am-SiO2 with a surface OH concentration of 4.1 per nm², surface O atom (bonded to Si, and to B of the adsorbate; 0.8 Å below the adsorbate-free surface's top heavy atom; one of 2 alike) beside the adsorbed product of the step O-H* + O-BCl2* → (O)2BCl* + HCl (earlier: BCl3 binds at O-H and loses Cl as HCl), adsorbate coverage of 0.69 per nm² by r2SCAN+rVV10 (remark: one small patch, and a learned potential made the glass; the surface is metastable, as it has a lower form; the product may have lower forms) => length of the O–Si bond 1.61 Å, distance from surface O to the bonded B atom of the adsorbate 1.34 Å